At the B3LYP-D4/C-PCM with 12 explicit outer waters level, [Ru(HO2)2(OH)2(H2O)2](aq) (octahedral, triplet, ligand bound by 2 O, protonated at O ×2; ligand, in any protonation state: peroxide) shows a mean bond length from Ru to the ligand's O of 1.933 Å, a mean bond length from Ru to hydroxide of 1.966 Å, a mean bond length from Ru to water of 2.117 Å, a number of hydrogen bonds donated to the outer waters of 6 and a number of hydrogen bonds accepted from the outer waters of 5.